Relaxed structures from a DFT study of these cases:
- an S vacancy with added 2 F near the interface of amorphous HfO2 on monolayer MoS2
- an S vacancy near the interface of amorphous HfO2 on monolayer MoS2

They can include metastable forms and reference structures, such as a clean host or a free molecule. Learned potentials proposed many of the starting structures, and made any amorphous part.

A periodic cell (F2H8Hf46Mo16O96S31, charge -2), relaxed in r2SCAN+rVV10:
199
Lattice="12.6898 0 0 0 10.9897 0 0 0 19.6023" pbc="T T T"
S 6.018 4.145 1.338
S 4.35 1.353 1.419
S 2.703 4.115 1.369
S 1.164 6.844 1.397
S 4.342 6.852 1.409
S 7.565 6.869 1.424
S 10.713 6.85 1.44
S 2.766 9.612 1.403
S 12.286 9.626 1.446
S 1.197 1.305 1.478
S 7.527 1.324 1.459
S 10.716 1.349 1.538
S 9.162 4.085 1.465
S 12.286 4.074 1.454
S 5.973 9.615 1.458
S 9.131 9.64 1.5
Mo 4.392 3.27 2.775
Mo 2.758 5.922 2.944
Mo 5.963 5.935 2.942
Mo 2.806 0.394 3.008
Mo 5.899 0.419 3.001
Mo 1.201 3.17 2.999
Mo 7.524 3.202 2.968
Mo 9.124 5.933 2.996
Mo 12.303 5.924 2.989
Mo 1.19 8.653 2.959
Mo 4.359 8.671 2.959
Mo 7.533 8.666 3.01
Mo 10.725 8.676 3.005
Mo 9.095 0.446 3.064
Mo 12.316 0.42 3.063
Mo 10.721 3.198 3.057
F 4.372 0.919 4.325
S 2.872 4.042 4.477
S 5.887 4.058 4.48
S 1.212 6.823 4.535
S 4.361 6.827 4.5
S 7.519 6.826 4.544
S 10.711 6.835 4.547
S 2.768 9.523 4.512
S 1.247 1.353 4.568
S 7.449 1.388 4.576
S 10.697 1.354 4.622
S 9.091 4.111 4.566
S 12.336 4.115 4.573
S 12.332 9.547 4.554
S 5.928 9.576 4.556
S 9.117 9.559 4.556
F 3.117 0.365 6.254
H 8.998 10.108 6.668
H 11.339 7.532 6.857
H 9.004 3.424 7.148
O 11.93 10.692 7.226
O 12.079 2.579 7.335
O 12.175 7.582 7.338
H 6.271 5.467 7.424
O 9.174 10.766 7.352
Hf 10.738 1.201 7.498
O 2.711 2.578 7.453
O 6.755 6.303 7.547
O 1.497 4.87 7.644
O 3.637 6.527 7.716
O 5.377 3.892 7.843
O 8.94 2.823 7.911
O 4.362 9.754 7.908
O 1.938 9.748 8.002
Hf 3.155 0.634 8.147
O 5.234 1.11 8.255
Hf 3.553 4.569 8.273
O 11.004 5.006 8.336
Hf 0.996 2.963 8.413
Hf 0.033 9.349 8.384
O 7.595 8.964 8.501
Hf 0.068 5.906 8.574
Hf 3.275 8.198 8.634
Hf 6.647 2.605 8.655
Hf 6.011 10.214 8.859
O 1.285 7.548 9.105
O 1.119 1.118 9.177
O 7.551 0.679 9.263
Hf 7.227 7.014 9.27
O 10.5 0.73 9.413
O 9.151 6.451 9.449
O 10.736 8.847 9.431
Hf 9.137 10.055 9.401
O 7.516 4.44 9.575
Hf 9.638 4.41 9.626
O 5.351 8.047 9.607
O 2.929 3.217 9.771
O 0.54 4.326 9.911
O 3.778 5.507 10.211
O 3.204 0.161 10.278
O 0.441 9.775 10.357
O 6.004 2.548 10.53
O 12.216 6.585 10.507
O 11.16 3.201 10.593
O 3.087 8.295 10.763
O 5.835 10.575 10.795
O 8.472 8.55 10.874
O 8.609 2.662 11.002
Hf 10.245 7.369 10.957
Hf 1.27 0.566 11.108
O 6.549 6.218 11.144
Hf 0.891 8.018 11.18
Hf 10.374 1.56 11.304
Hf 4.66 6.97 11.28
O 8.936 10.935 11.319
Hf 7.163 1.064 11.413
O 10.282 5.348 11.398
Hf 3.039 4.035 11.547
Hf 6.905 4.16 11.572
Hf 12.229 4.701 11.664
Hf 4.054 10.193 11.82
O 1.54 5.396 12.019
O 1.832 2.302 12.136
O 12.11 0.781 12.181
O 11.671 8.314 12.155
O 4.983 4.213 12.371
O 5.251 8.61 12.499
O 2.079 10.253 12.463
Hf 8.309 9.309 12.772
O 6.931 2.418 13.043
O 9.332 7.404 13.01
O 1.562 7.888 13.033
O 4.554 0.615 13.056
O 8.256 4.678 13.051
O 3.803 6.521 13.136
O 7.173 10.88 13.174
O 9.865 1.707 13.291
O 12.339 3.59 13.399
O 9.999 9.854 13.538
O 12.232 6.169 13.663
O 2.846 4.022 13.753
Hf 1.84 6.086 14.004
Hf 11.246 0.375 14.114
Hf 1.369 2.597 14.147
Hf 11.111 7.959 14.074
O 6.082 5.974 14.222
Hf 8.592 3.011 14.291
Hf 5.061 7.75 14.327
Hf 5.934 0.894 14.428
Hf 8.112 6.295 14.399
O 7.238 8.33 14.397
Hf 1.651 9.47 14.371
Hf 4.709 4.482 14.484
O 12.308 9.608 14.561
O 1.77 0.545 14.674
O 3.592 9.096 14.842
O 4.846 2.506 15.15
Hf 11.62 4.786 15.182
O 10.051 6.171 15.15
O 0.991 4.584 15.341
O 12.502 1.758 15.355
O 1.39 7.553 15.381
O 7.573 1.791 15.544
O 10.241 3.271 15.474
O 7.866 4.532 15.513
O 3.504 5.88 15.486
O 5.75 10.316 15.651
O 10.252 0.54 15.799
O 9.987 8.711 15.869
O 2.311 2.596 16.121
O 12.044 6.546 16.439
O 5.297 7.824 16.357
O 7.91 6.939 16.474
O 5.349 4.516 16.604
Hf 7.129 8.9 16.572
O 1.689 9.685 16.649
Hf 1.327 0.724 16.721
Hf 3.947 9.525 16.841
Hf 11.276 2.094 17.039
Hf 4.282 2.457 17.103
Hf 10.227 7.119 17.116
O 8.134 10.532 17.134
O 11.887 4.089 17.166
O 3.392 0.536 17.297
Hf 1.281 3.994 17.302
Hf 7.265 5.075 17.329
Hf 0.878 7.743 17.255
Hf 10.313 10.195 17.34
O 12.124 0.132 17.418
Hf 7.789 1.549 17.512
Hf 3.863 6.012 17.459
O 1.69 5.936 17.843
O 3.115 7.932 17.797
O 5.846 1.569 17.925
O 11.66 8.483 17.923
O 0.596 2.22 18.015
O 3.314 4.014 18.031
O 7.885 3.432 18.128
O 5.705 9.464 18.116
O 9.792 1.272 18.179
O 9.228 5.653 18.212
O 9.008 8.52 18.237
O 5.748 6.131 18.471
H 5.888 10.325 18.521
H 9.6 4.891 18.672
H 5.918 6.879 19.056
H 8.885 8.399 19.185

A periodic cell (F2H8Hf46Mo16O96S31, charge -2), relaxed in r2SCAN+rVV10:
199
Lattice="12.6898 0 0 0 10.9897 0 0 0 19.6023" pbc="T T T"
S 4.24 1.396 1.428
S 7.494 1.407 1.376
S 2.619 4.142 1.45
S 5.791 4.125 1.441
S 1.045 6.907 1.429
S 4.213 6.881 1.435
S 5.84 9.572 1.395
S 2.638 9.698 1.431
S 1.063 1.383 1.494
S 10.615 1.423 1.529
S 9.02 4.138 1.496
S 12.16 4.141 1.482
S 7.421 6.868 1.456
S 10.58 6.891 1.466
S 9.006 9.672 1.49
S 12.156 9.687 1.454
Mo 5.891 0.442 2.812
Mo 2.663 0.53 3.027
Mo 8.996 0.513 3.032
Mo 1.061 3.232 3.04
Mo 4.185 3.229 2.988
Mo 7.394 3.207 2.989
Mo 2.634 5.986 2.99
Mo 5.804 5.959 2.995
Mo 8.991 5.975 3.03
Mo 12.173 5.988 3.018
Mo 1.062 8.74 2.974
Mo 4.234 8.73 2.964
Mo 7.388 8.705 2.99
Mo 10.595 8.727 3.008
Mo 12.174 0.487 3.074
Mo 10.592 3.248 3.076
F 3.882 1.69 4.332
S 7.284 1.378 4.532
S 5.79 4.11 4.544
S 4.23 6.911 4.535
S 2.656 9.629 4.517
S 8.97 9.622 4.531
S 5.781 9.719 4.505
S 1.093 1.398 4.606
S 10.559 1.406 4.641
S 8.949 4.145 4.589
S 2.657 4.179 4.567
S 12.188 4.181 4.606
S 1.082 6.919 4.552
S 7.372 6.893 4.56
S 10.578 6.9 4.573
S 12.19 9.61 4.56
F 3.466 0.338 6.212
H 8.992 10.112 6.663
H 11.351 7.53 6.887
H 9.025 3.415 7.152
O 11.976 10.696 7.233
O 12.112 2.572 7.336
O 12.199 7.575 7.345
O 2.727 2.516 7.436
H 6.309 5.441 7.444
O 9.226 10.74 7.358
Hf 10.768 1.196 7.498
O 1.543 4.846 7.645
O 6.795 6.278 7.559
O 3.686 6.507 7.723
O 5.409 3.868 7.849
O 8.971 2.816 7.918
O 1.986 9.744 7.949
O 4.417 9.712 7.93
Hf 3.207 0.593 8.101
O 5.281 1.087 8.275
Hf 3.592 4.557 8.281
O 11.043 4.996 8.336
Hf 1.034 2.934 8.417
Hf 0.078 9.345 8.38
O 7.638 8.946 8.508
Hf 0.108 5.889 8.57
Hf 3.317 8.176 8.639
Hf 6.685 2.584 8.666
Hf 6.06 10.198 8.869
O 1.326 7.542 9.09
O 1.137 1.093 9.179
O 7.597 0.668 9.269
Hf 7.267 6.994 9.281
O 10.534 0.724 9.413
O 10.784 8.841 9.436
Hf 9.182 10.041 9.403
O 9.196 6.441 9.452
O 7.552 4.435 9.585
Hf 9.676 4.402 9.628
O 5.396 8.018 9.623
O 2.956 3.211 9.763
O 0.578 4.314 9.908
O 3.826 5.491 10.213
O 3.249 0.144 10.257
O 0.497 9.756 10.351
O 6.043 2.535 10.54
O 12.26 6.572 10.5
O 11.198 3.193 10.592
O 3.127 8.274 10.764
O 5.889 10.557 10.804
O 8.519 8.539 10.878
O 8.648 2.653 11.005
Hf 10.29 7.361 10.959
Hf 1.315 0.553 11.103
O 6.596 6.207 11.163
Hf 0.936 7.999 11.178
Hf 10.414 1.551 11.304
Hf 4.704 6.951 11.294
O 8.979 10.924 11.323
Hf 7.207 1.053 11.421
O 10.325 5.34 11.401
Hf 3.078 4.02 11.548
Hf 6.945 4.149 11.581
Hf 12.27 4.69 11.662
Hf 4.097 10.186 11.81
O 1.585 5.389 12.016
O 1.876 2.29 12.134
O 12.152 0.769 12.176
O 11.718 8.302 12.154
O 5.02 4.211 12.376
O 5.287 8.603 12.5
O 2.128 10.245 12.46
Hf 8.352 9.301 12.775
O 4.602 0.609 13.045
O 9.375 7.395 13.014
O 1.602 7.878 13.033
O 6.971 2.41 13.051
O 8.296 4.668 13.06
O 3.847 6.515 13.158
O 7.223 10.875 13.184
O 9.906 1.701 13.292
O 12.383 3.579 13.396
O 10.045 9.843 13.538
O 12.272 6.159 13.664
O 2.882 4.013 13.751
Hf 1.879 6.077 14.009
Hf 11.288 0.367 14.111
Hf 1.41 2.588 14.146
Hf 11.153 7.951 14.076
O 6.119 5.97 14.239
Hf 8.63 3.001 14.301
Hf 5.11 7.755 14.333
Hf 5.972 0.89 14.429
Hf 8.152 6.286 14.405
O 7.281 8.321 14.399
Hf 1.691 9.461 14.368
Hf 4.742 4.48 14.495
O 12.35 9.601 14.559
O 1.813 0.537 14.672
O 3.627 9.082 14.847
O 4.883 2.5 15.157
Hf 11.659 4.78 15.184
O 10.089 6.164 15.156
O 1.026 4.574 15.342
O 12.543 1.748 15.352
O 1.424 7.544 15.382
O 10.282 3.264 15.475
O 7.904 4.525 15.523
O 3.524 5.853 15.506
O 7.608 1.787 15.557
O 5.789 10.296 15.629
O 10.292 0.531 15.794
O 10.032 8.703 15.87
O 2.352 2.591 16.123
O 12.08 6.537 16.442
O 5.334 7.815 16.369
O 7.948 6.939 16.482
O 5.379 4.508 16.615
Hf 7.164 8.902 16.575
O 1.723 9.677 16.648
Hf 1.366 0.716 16.719
Hf 3.978 9.513 16.841
Hf 11.316 2.087 17.036
Hf 4.315 2.449 17.113
Hf 10.264 7.113 17.122
O 8.171 10.531 17.136
O 11.925 4.082 17.168
O 3.426 0.526 17.296
Hf 1.318 3.986 17.303
Hf 7.293 5.076 17.335
Hf 0.913 7.735 17.258
Hf 10.351 10.188 17.335
O 12.162 0.125 17.419
Hf 7.823 1.548 17.528
Hf 3.891 6 17.476
O 3.148 7.925 17.804
O 5.875 1.541 17.927
O 1.721 5.927 17.86
O 11.702 8.474 17.927
O 0.634 2.213 18.012
O 7.892 3.434 18.145
O 3.343 4.001 18.053
O 5.739 9.501 18.096
O 9.83 1.276 18.172
O 9.263 5.642 18.213
O 9.056 8.519 18.241
O 5.767 6.107 18.498
H 5.909 10.389 18.452
H 9.633 4.878 18.67
H 5.95 6.827 19.113
H 8.944 8.454 19.196

A periodic cell (F2H8Hf46Mo16O96S31, charge -2), relaxed in r2SCAN+rVV10:
199
Lattice="12.6898 0 0 0 10.9897 0 0 0 19.6023" pbc="T T T"
S 7.86 1.261 1.359
S 6.243 9.406 1.439
S 1.505 1.248 1.529
S 4.627 1.266 1.505
S 11.039 1.27 1.478
S 6.155 3.987 1.509
S 9.418 3.995 1.461
S 12.61 4.016 1.493
S 7.791 6.715 1.484
S 11.007 6.741 1.469
S 1.498 6.783 1.53
S 9.437 9.495 1.476
S 12.625 9.51 1.492
S 3.072 9.559 1.544
S 3.076 4.006 1.566
S 4.606 6.763 1.567
Mo 6.29 0.293 2.842
Mo 9.414 0.351 2.979
Mo 7.808 3.064 2.984
Mo 10.999 3.101 3.036
Mo 9.398 5.821 3.018
Mo 7.824 8.56 3.02
Mo 11.016 8.581 3.017
Mo 12.576 0.342 3.064
Mo 3.08 0.399 3.111
Mo 4.615 3.049 3.112
Mo 1.47 3.092 3.087
Mo 3.05 5.849 3.114
Mo 6.215 5.815 3.071
Mo 12.588 5.848 3.051
Mo 1.495 8.613 3.087
Mo 4.667 8.604 3.076
S 7.743 1.213 4.482
F 4.255 1.485 4.531
S 9.412 9.502 4.548
S 1.438 1.254 4.628
S 10.941 1.268 4.598
S 6.25 3.948 4.605
S 9.375 3.987 4.567
S 12.56 4.028 4.611
S 7.823 6.745 4.595
S 10.966 6.75 4.57
S 1.461 6.776 4.646
S 4.667 6.768 4.643
S 12.574 9.494 4.602
S 6.246 9.59 4.569
S 3.056 4.01 4.664
S 3.103 9.543 4.654
H 8.358 0.212 6.928
H 11.369 7.387 6.852
F 7.35 2.378 6.976
O 2.449 1.98 7.227
O 12.202 2.588 7.27
O 11.924 10.596 7.259
O 9.197 10.948 7.329
H 6.246 5.494 7.353
O 12.184 7.485 7.363
O 3.548 6.76 7.523
Hf 10.864 1.231 7.584
H 8.693 2.721 7.603
O 1.538 4.791 7.585
O 6.599 6.37 7.574
O 5.133 4.018 7.677
O 4.239 9.761 7.852
O 1.835 9.706 8.003
O 9.535 2.833 8.094
Hf 3.491 4.911 8.212
Hf 2.963 0.432 8.31
O 4.967 1.057 8.319
Hf 1.098 2.871 8.343
O 11.054 5.048 8.417
O 7.498 9.07 8.437
Hf 12.576 9.248 8.446
Hf 6.198 2.637 8.574
Hf 0.097 5.847 8.597
Hf 3.214 8.217 8.726
Hf 5.887 10.23 8.895
O 7.396 0.698 9.25
Hf 7.154 7.159 9.229
O 1.27 7.502 9.153
O 1.002 1.128 9.311
O 9.01 6.397 9.415
O 10.617 8.815 9.372
Hf 9.068 10.131 9.358
O 10.586 0.628 9.494
O 3.016 3.286 9.525
O 7.43 4.243 9.458
Hf 9.563 4.362 9.553
O 5.242 8.118 9.63
O 0.705 4.284 10.016
O 3.53 5.736 10.079
O 3.087 0.126 10.327
O 0.384 9.699 10.396
O 12.117 6.562 10.458
O 5.83 2.554 10.588
O 11.129 3.203 10.575
O 8.37 8.57 10.805
O 5.717 10.605 10.824
Hf 10.128 7.343 10.909
O 3.023 8.286 10.897
O 6.49 6.219 10.997
O 8.534 2.681 11.078
Hf 1.102 0.515 11.208
Hf 0.823 7.919 11.232
Hf 10.276 1.584 11.304
Hf 2.726 4.092 11.335
O 8.836 10.957 11.277
Hf 7.052 1.115 11.386
O 10.19 5.339 11.39
Hf 4.595 6.877 11.387
Hf 6.788 4.174 11.473
Hf 12.118 4.714 11.643
Hf 3.967 10.135 11.854
O 1.421 5.605 11.984
O 1.72 2.346 12.061
O 4.77 4.539 12.144
O 11.55 8.276 12.117
O 12.004 0.794 12.23
O 5.265 8.59 12.463
O 2.009 10.282 12.528
Hf 8.193 9.344 12.724
O 6.75 2.496 13.035
O 8.1 4.73 13.006
O 9.2 7.43 12.959
O 4.439 0.554 13.109
O 1.407 7.951 13.105
O 7.103 10.95 13.16
O 9.767 1.724 13.299
O 3.695 6.658 13.259
O 12.261 3.637 13.369
O 9.886 9.874 13.505
O 2.713 4.091 13.612
O 12.131 6.21 13.689
Hf 1.721 6.135 14.029
Hf 10.981 7.992 14.04
Hf 11.123 0.395 14.143
Hf 1.274 2.648 14.124
Hf 8.471 3.059 14.237
O 5.963 6.051 14.189
Hf 5.834 0.93 14.421
Hf 4.564 4.568 14.397
Hf 8.006 6.327 14.371
Hf 5.032 7.884 14.357
O 7.181 8.381 14.408
Hf 1.54 9.508 14.421
O 12.187 9.623 14.559
O 1.651 0.593 14.674
O 3.494 9.139 14.856
O 4.728 2.583 15.069
O 9.95 6.239 15.127
Hf 11.506 4.831 15.19
O 12.393 1.815 15.335
O 0.877 4.602 15.321
O 10.126 3.326 15.445
O 1.312 7.578 15.436
O 7.483 1.839 15.517
O 7.771 4.573 15.48
O 3.325 5.782 15.525
O 5.676 10.29 15.603
O 10.129 0.586 15.812
O 9.87 8.771 15.876
O 2.221 2.655 16.087
O 5.199 7.836 16.395
O 11.933 6.574 16.473
O 7.807 6.968 16.462
O 5.252 4.555 16.561
Hf 7.051 8.939 16.609
Hf 1.241 0.778 16.717
O 1.585 9.73 16.675
Hf 3.845 9.559 16.86
Hf 11.179 2.136 17.027
Hf 4.197 2.538 17.044
Hf 10.11 7.17 17.109
O 8.034 10.587 17.148
O 11.788 4.121 17.161
O 3.309 0.588 17.254
Hf 1.186 4.038 17.291
Hf 7.168 5.109 17.305
Hf 0.766 7.774 17.29
O 12.028 0.176 17.394
Hf 10.21 10.239 17.36
Hf 7.712 1.607 17.487
Hf 3.764 6.034 17.46
O 5.755 1.617 17.848
O 3.015 7.96 17.812
O 1.577 5.968 17.874
O 11.528 8.533 17.939
O 0.515 2.263 18.004
O 3.213 4.046 18.038
O 7.794 3.481 18.123
O 5.591 9.571 18.112
O 9.711 1.323 18.181
O 9.135 5.689 18.196
O 8.847 8.551 18.224
O 5.65 6.088 18.491
H 5.767 10.461 18.457
H 9.505 4.934 18.67
H 5.806 6.743 19.181
H 8.732 8.456 19.177

A periodic cell (F2H8Hf46Mo16O96S31, charge -2), relaxed in r2SCAN+rVV10:
199
Lattice="12.6898 0 0 0 10.9897 0 0 0 19.6023" pbc="T T T"
S 7.773 1.475 1.448
S 10.929 6.942 1.427
S 7.727 6.956 1.432
S 12.502 9.739 1.439
S 1.429 1.444 1.539
S 10.941 1.482 1.528
S 9.351 4.179 1.502
S 12.558 4.156 1.521
S 1.384 6.916 1.457
S 4.531 6.943 1.502
S 2.952 9.67 1.475
S 9.327 9.774 1.452
S 6.101 4.166 1.6
S 6.082 9.798 1.555
S 4.559 1.528 1.727
S 3.053 4.148 1.654
Mo 12.496 6.024 3.021
Mo 6.173 6.079 3.043
Mo 9.338 6.056 2.993
Mo 1.35 8.745 3.008
Mo 7.739 8.794 2.976
Mo 10.92 8.796 2.966
Mo 2.909 0.404 3.097
Mo 12.512 0.544 3.072
Mo 9.319 0.598 3.059
Mo 6.298 0.664 3.096
Mo 7.783 3.269 3.075
Mo 10.939 3.304 3.081
Mo 2.957 6.063 3.082
Mo 4.493 8.735 3.054
Mo 1.41 3.263 3.15
Mo 4.607 3.349 3.34
F 4.51 0.61 4.332
S 10.898 6.976 4.531
S 9.325 9.68 4.51
S 10.9 1.457 4.637
S 12.492 4.237 4.641
S 9.351 4.253 4.606
S 1.34 6.953 4.6
S 4.578 6.952 4.624
S 7.777 7.005 4.552
S 2.886 9.566 4.618
S 6.197 9.693 4.554
S 12.475 9.663 4.555
S 1.402 1.403 4.662
S 7.777 1.524 4.727
S 2.914 4.329 4.704
S 6.316 4.363 4.655
F 4.645 2.576 5.209
H 8.957 10.096 6.648
H 11.376 7.449 6.795
H 8.951 3.381 7.137
O 2.459 2.063 7.279
O 11.882 10.672 7.284
O 12.008 2.576 7.387
H 6.268 5.436 7.387
O 12.156 7.518 7.364
O 9.13 10.731 7.354
Hf 10.675 1.187 7.493
O 6.688 6.298 7.55
O 1.537 4.754 7.633
O 3.605 6.601 7.644
O 5.31 3.89 7.842
O 4.277 9.783 7.832
O 8.9 2.821 7.933
O 1.877 9.775 7.984
Hf 3.075 0.519 8.317
O 5.139 1.081 8.278
Hf 3.552 4.701 8.253
Hf 0.99 2.846 8.369
O 10.991 4.983 8.361
Hf 12.633 9.291 8.407
O 7.532 8.95 8.493
Hf 6.561 2.579 8.643
Hf 0.068 5.824 8.568
Hf 3.225 8.208 8.638
Hf 5.953 10.196 8.841
O 1.27 7.501 9.085
O 7.473 0.65 9.246
O 1.001 1.098 9.316
Hf 7.172 7.014 9.263
O 10.41 0.722 9.414
O 9.087 6.419 9.431
O 10.685 8.837 9.425
Hf 9.073 10.043 9.394
O 2.95 3.188 9.603
O 7.449 4.403 9.576
Hf 9.578 4.384 9.609
O 5.265 8.061 9.578
O 0.566 4.256 9.93
O 3.66 5.546 10.153
O 3.141 0.174 10.326
O 0.415 9.693 10.372
O 5.933 2.519 10.521
O 12.16 6.538 10.454
O 11.096 3.18 10.589
O 3.031 8.288 10.773
O 5.764 10.553 10.78
Hf 10.186 7.341 10.945
O 8.415 8.521 10.86
O 8.532 2.631 11.009
O 6.469 6.209 11.108
Hf 1.143 0.507 11.2
Hf 0.848 7.925 11.186
Hf 10.284 1.546 11.305
Hf 4.587 6.951 11.297
O 8.851 10.912 11.315
Hf 7.081 1.044 11.425
Hf 2.902 3.998 11.442
O 10.226 5.327 11.388
Hf 6.817 4.142 11.559
Hf 12.168 4.669 11.644
Hf 4.011 10.169 11.855
O 1.478 5.438 11.978
O 1.763 2.29 12.103
O 11.616 8.251 12.14
O 12.02 0.745 12.195
O 4.851 4.234 12.274
O 5.211 8.586 12.489
O 2.052 10.23 12.501
Hf 8.236 9.28 12.769
O 6.835 2.412 13.046
O 8.179 4.654 13.032
O 9.262 7.377 12.997
O 1.49 7.879 13.047
O 4.521 0.589 13.069
O 3.73 6.537 13.138
O 7.115 10.864 13.191
O 9.786 1.677 13.294
O 12.288 3.572 13.374
O 9.934 9.818 13.524
O 2.758 4.019 13.687
O 12.175 6.145 13.659
Hf 1.769 6.066 14.001
Hf 11.161 0.346 14.138
Hf 1.303 2.587 14.148
Hf 11.039 7.93 14.074
O 6.005 5.937 14.178
Hf 8.513 2.991 14.295
Hf 5.008 7.731 14.337
Hf 4.621 4.454 14.445
Hf 8.039 6.268 14.39
O 7.168 8.297 14.394
Hf 1.592 9.444 14.397
Hf 5.884 0.866 14.47
O 12.24 9.579 14.552
O 1.692 0.531 14.671
O 3.545 9.089 14.852
O 4.763 2.484 15.125
O 9.982 6.152 15.137
Hf 11.55 4.768 15.178
O 12.424 1.75 15.342
O 0.921 4.558 15.331
O 1.344 7.527 15.39
O 10.172 3.256 15.457
O 7.788 4.51 15.5
O 3.426 5.826 15.472
O 7.508 1.769 15.562
O 5.693 10.288 15.699
O 10.17 0.517 15.807
O 9.908 8.692 15.874
O 2.238 2.588 16.11
O 11.973 6.545 16.414
O 5.232 7.774 16.351
O 7.841 6.901 16.465
O 5.272 4.488 16.575
Hf 7.077 8.859 16.62
Hf 1.264 0.71 16.721
O 1.629 9.668 16.652
Hf 3.9 9.508 16.865
Hf 11.203 2.075 17.04
Hf 4.212 2.464 17.098
Hf 10.155 7.101 17.115
O 8.069 10.51 17.14
O 11.811 4.079 17.158
O 3.329 0.522 17.287
Hf 1.204 3.979 17.304
Hf 7.198 5.043 17.33
Hf 0.809 7.727 17.261
O 12.06 0.108 17.393
Hf 10.24 10.176 17.368
Hf 7.712 1.518 17.55
Hf 3.795 5.987 17.451
O 1.607 5.921 17.836
O 3.048 7.905 17.789
O 5.769 1.601 17.919
O 11.579 8.464 17.925
O 0.517 2.201 18.002
O 3.227 4.005 18.039
O 7.857 3.411 18.108
O 9.738 1.237 18.184
O 9.153 5.644 18.213
O 8.908 8.491 18.234
O 5.654 9.314 18.156
O 5.668 6.037 18.486
H 9.514 4.905 18.719
H 5.857 9.956 18.853
H 5.811 6.708 19.168
H 8.766 8.338 19.177
